With DFT-r2SCAN, we obtain for cubic FeRhPdCu (F-43m) a reflectivity at 450 nm of 63 %, a reflectivity at 550 nm of 67 %, a reflectivity at 633 nm of 65 % and a reflectivity at 650 nm of 64 %.

Calculations on Sr2CaAu4Al3 (P-4m2) with DFT-r2SCAN yield a reflectivity at 450 nm of 61 %, a reflectivity at 550 nm of 66 %, a reflectivity at 633 nm of 72 % and a reflectivity at 650 nm of 72 %.

With r2SCAN+U, we obtain for hexagonal AgNiO2 (P63/mmc) a reflectivity at 450 nm of 16 %, a reflectivity at 550 nm of 18 %, a reflectivity at 633 nm of 27 % and a reflectivity at 650 nm of 26 %.

Calculations on tetragonal Ca2RuInN (P4/mmm) with DFT-r2SCAN yield a reflectivity at 450 nm of 64 %, a reflectivity at 550 nm of 65 %, a reflectivity at 633 nm of 66 % and a reflectivity at 650 nm of 66 %.

With DFT-r2SCAN, we obtain for monoclinic Ca5Au4 (P21/c) a reflectivity at 450 nm of 62 %, a reflectivity at 550 nm of 73 %, a reflectivity at 633 nm of 71 % and a reflectivity at 650 nm of 71 %.

Calculations on tetragonal ThSiTe (I4/mmm) with r2SCAN+rVV10 yield a reflectivity at 450 nm of 48 %, a reflectivity at 550 nm of 40 %, a reflectivity at 633 nm of 36 % and a reflectivity at 650 nm of 36 %.

With DFT-r2SCAN, we obtain for tetragonal LaCu2GaGe (P4/nmm) a reflectivity at 450 nm of 43 %, a reflectivity at 550 nm of 45 %, a reflectivity at 633 nm of 49 % and a reflectivity at 650 nm of 49 %.

With DFT-r2SCAN, we obtain for monoclinic Sc6PdP2S3 (C2/m) a reflectivity at 450 nm of 33 %, a reflectivity at 550 nm of 31 %, a reflectivity at 633 nm of 33 % and a reflectivity at 650 nm of 35 %.